optB86b-vdW on r²SCAN geometries run on TaC (tantalum carbide) [Fm-3m, #225], iron diffusing by the vacancy mechanism, substitutional on the Ta site, paired with V_Ta finished: magnetic moment of Fe (in the lowest state) = 2.22 μB